DFT results

Compound & Space group & Case & Functional & Surface energy [J/m²] \\
\hline
NaCd3 & Fm-3m & (100) surface & r²SCAN+rVV10 & 0.59 \\
TaZn2 & P63/mmc & (20-21) surface & r²SCAN & 2.15 \\
tetragonal ordered Sn$_{0.5}$Ge$_{0.5}$O$_2$(112) surface & I$\bar{4}$ & - & r²SCAN & 0.72 \\
Cs2BeO2 & P21/c & (011) surface & r²SCAN+rVV10 & 0.29 \\